formula & symmetry & system & functional & result \\
\hline
CdPbSe2 & P-4m2, no. 115 & - & HSE06@PBE & calculated energy gap 1.3 eV \\
ordered Si0.5Ge0.5 & P-6m2, no. 187 & - & DFT-PBEsol & c33 188.0 GPa; c44 43.76 GPa; ν (Hill average) 0.220; empirically estimated Vickers hardness 8.485 GPa; speed of sound (longitudinal, polycrystalline) 6.303 km s⁻¹; transverse wave speed cT in a polycrystalline solid 3.779 km s⁻¹ \\
B2AsSb & P-4m2, no. 115 & +1.2% biaxial strain in the (001) plane & PBE+D4 & calculated minimum direct band gap 0.820 eV \\
InAlNSb & R3m, no. 160 & - & DFT-PBEsol & N(E) within ~0.2 eV of EF 0.235 states/eV per atom; free-carrier plasma energy averaged over all directions 3.071 eV; unscreened plasma energy in the basal plane 3.418 eV; free-carrier plasma energy in the c direction 2.220 eV; ρ0λ averaged over transport directions 33.22 10⁻¹⁶ Ω m²; in-plane ρ0 × λ (⊥ c) 27.88 10⁻¹⁶ Ω m² \\